Computed values

According to r²SCAN+rVV10, CoSc6Br10 (P-1) has an effective mass of holes at 17° to the b-axis of 5.0 m0, a hole effective mass at 15° from [10−1] of 8.9 m0 and a hole effective mass at 22° from [111] of 17 m0. At the r2SCAN meta-GGA level, RbCa2IO6 (Pnnm) shows an E(VB) − E(VB−1) of 0.00 eV. At the r2SCAN meta-GGA level, Ba2PdAu3Zn4 (P-4m2) shows a 450 nm reflectance of 60 %, a 550 nm reflectance of 63 %, a 633 nm reflectance of 64 % and a 650 nm reflectance of 66 %. At the r2SCAN meta-GGA level, Zr2NiRh (P2_1/m) shows an elastic constant C11 of 203 GPa, an elastic constant C12 of 148 GPa, an elastic constant C13 of 126 GPa, an elastic constant C22 of 211 GPa, an elastic constant C23 of 139 GPa and an elastic constant C33 of 180 GPa.